At the r²SCAN+rVV10 level, TaNbZr2Se6Te2 (P3m1) (on the lattice of TaNbPt2Se6Te2) shows an electronic DOS in a window of about ±0.4 eV centered on the Fermi energy of 0.396 states/eV per atom. At the N12 level, monoclinic RuV10 (C2/m, monoclinic) ((001) in-plane biaxial strain of +2%) shows an electronic DOS in a window of about ±0.4 eV centered on the Fermi energy of 1.325 states/eV per atom. According to r²SCAN, tetragonal Pt2Co2Ir (P4/n, tetragonal) has an electronic DOS in a window of about ±0.4 eV centered on the Fermi energy of 0.955 states/eV per atom, an electron spin polarization in an energy window around EF of -36.73 % and a max. atomic spin moment ms of 2.116 Bohr magnetons. At the r²SCAN level, CrRhPtPd (P4mm) (+1.5% biaxial strain in the (100) plane) shows an electronic DOS in a window of about ±0.4 eV centered on the Fermi energy of 0.832 states/eV per atom, a max. atomic spin moment ms of 2.861 Bohr magnetons, an E(ε) − E(0) of 8.257 meV atom⁻¹ and an avg. in-plane stress (+ = tension) of 6.104 GPa. At the r²SCAN level, orthorhombic Ni7PdPtFe3 (Pmmm, orthorhombic) (shear strain of +1.8% between the [010] and [001] directions) shows an electronic DOS in a window of about ±0.4 eV centered on the Fermi energy of 0.688 states/eV per atom, an electron spin polarization in an energy window around EF of -55.48 %, a max. atomic spin moment ms of 3.291 Bohr magnetons, an E(ε) − E(0) of 1.624 meV atom⁻¹ and a shear stress component of 2.429 GPa. According to LDA, tetragonal Ni4Pt (I4/mmm, tetragonal) (ferromagnetically ordered) has an electronic DOS in a window of about ±0.4 eV centered on the Fermi energy of 1.607 states/eV per atom, an electron spin polarization in an energy window around EF of -47.04 % and a max. atomic spin moment ms of 0.646 Bohr magnetons. According to r²SCAN, orthorhombic Ga4Co4TaTi3 (Pmm2, orthorhombic) has an electronic DOS in a window of about ±0.4 eV centered on the Fermi energy of 0.683 states/eV per atom, an electron spin polarization in an energy window around EF of -7.17 % and a max. atomic spin moment ms of 1.733 Bohr magnetons. At the TM level, 4Hb-tantalum diselenide (P63/mmc, hexagonal) ((10-10) in-plane biaxial strain of -1.2%) shows an electronic DOS in a window of about ±0.4 eV centered on the Fermi energy of 0.542 states/eV per atom. According to GGA-PBEsol, hexagonal Au3AgNi8 (P-6m2, hexagonal) (keeping the Ni8AgIn3 lattice) has an electronic DOS in a window of about ±0.4 eV centered on the Fermi energy of 1.710 states/eV per atom, an electron spin polarization in an energy window around EF of -52.03 % and a max. atomic spin moment ms of 0.497 Bohr magnetons. According to r²SCAN, trigonal Sn2CuNi8Pt (P3m1, trigonal) has an electronic DOS in a window of about ±0.4 eV centered on the Fermi energy of 1.075 states/eV per atom. According to optB86b-vdW, tetragonal NiSr2O3F (P4/nmm, tetragonal) has an electronic DOS in a window of about ±0.4 eV centered on the Fermi energy of 0.303 states/eV per atom, an electron spin polarization in an energy window around EF of 25.02 % and a max. atomic spin moment ms of 0.641 Bohr magnetons. According to TM, orthorhombic MnCoFe (Pnma, orthorhombic) has an electronic DOS in a window of about ±0.4 eV centered on the Fermi energy of 1.234 states/eV per atom.